Calculated properties

With RPBE//rev-vdW-DF2, we obtain for Ta(CH3)3Cl2 adsorbed on the Al-terminated Al3Ta(110) surface precovered with 17.2 Al atoms/nm² (1.4 nm² cell) (remark: the same calculation in rev-vdW-DF2 missed its lab check on clean surfaces; it binds differently on the clean surface) a ΔE_ads relative to the clean surface (positive = weaker adsorption) of 0.08 eV.